With rev-vdW-DF2, we obtain for the band of the O-H stretch of weakly hydrogen-bonded OH bonded to Si (the higher in wavenumber of 2 such; 2 modes per cell) at the reacting site before the step O-H* + HfCp2Me2 → O-Hf(C5H5)2Me* + CH4 on α-cristobalite SiO2(101) with 4.9 single silanols per nm² (1.6 nm² cell) (remark: not checked against measurements) an infrared intensity (per cell, field normal to the surface) of 5.4 km/mol.